Calculations on TaBr4 adsorbed on Al-terminated Al3Ta(110) with detailed balance with unit sticking on optB88-vdW//rev-vdW-DF2 (remark: the same calculation in rev-vdW-DF2 missed its lab check on binding energies) yield a log10 k$_{des}$(200 °C) in s⁻¹ of -16.5, a log10 k$_{des}$(300 °C) in s⁻¹ of -10.5 and a log10 k$_{des}$(400 °C) in s⁻¹ of -6.2.
Calculations on the reaction Hf(OiPr)4 → Hf(OiPr)3* + OiPr* (Hf(OiPr)4 = tetraisopropoxohafnium) at a full inhibitor layer of aniline (bound by aniline → C6H6N* + ½ H2; 2.0 per nm²), less one molecule per cell, on bare tungsten(110) (surface cell area 1.48 nm²) with optB88-vdW//r²SCAN+rVV10 (remark: not checked against measurements) yield an E(adsorbed products) − E(separated reactants) of -2.55 eV.